crystal; space group; theory; net magnetic moment [μB per atom]
BaAlF5 (barium pentafluoroaluminate); P21; r2SCAN; 0.00
Al1 Pt2 Zr1; P63/mmc; PBE; 0.00
Au1 Na2 Rb1 S2; Pnnm; HSE06; 0.00
Cs4EuBeTe4; I222; PBE; 0.70